Calculated properties

Cu4Ge2Te5Se [P1] | r²SCAN | formation energy: -0.14 eV per atom
(110) RhMnTiGe surface [F-43m], 12.6 Å thick film | rev-vdW-DF2 | largest spin moment on one atom: 2.657 μB